Simulation summary

compound & symmetry & system & method & energy of cleavage [J/m²] \\
\hline
LaYO2I2 & Imma, No. 74 & 2D slab, number of layers: 2 & SevenNet-0+D3(BJ) (machine-learned potential) & 0.36 \\